First-principles data

LiAuF$_{4}$ (C2/c, no. 15); r²SCAN; ion-clamped dielectric constant 2.54; lowest optical phonon frequency 70 cm-1; highest optical phonon frequency for q → 0 including the nonanalytic term 642 cm-1; in-phase vibration frequency of Li and its periodic replicas 353 cm-1
B$_{2}$S$_{2}$O$_{9}$ (C2, no. 5); r²SCAN; ion-clamped dielectric constant 2.59
PbSeO$_{3}$ (P2$_{1}$/m, no. 11); r²SCAN; ion-clamped dielectric constant 4.43
Na$_{3}$LuTiO$_{5}$ (P1, no. 1); HSE06; ion-clamped dielectric constant 3.43; lowest optical phonon frequency ω$_{opt}$(Γ) 90 cm-1; highest optical phonon frequency for q → 0 including the nonanalytic term 684 cm-1